α-cristobalite SiO2(101) with 4.9 single silanols per nm², band of the C-N stretch of N bonded to C and Mo (mixed with the Mo-N stretch of N bonded to C and Mo; the higher in wavenumber of 2 such; one mode per cell) at the reacting site after the step O-H* + Mo(NtBu)2(NMe2)2 → O-Mo(NtBu)2(NMe2)* + HNMe2, 1.6 nm² cell by PBEsol (remark: such values missed their lab check in r2SCAN+rVV10; the product may have lower forms) => harmonic wavenumber 1258 cm-1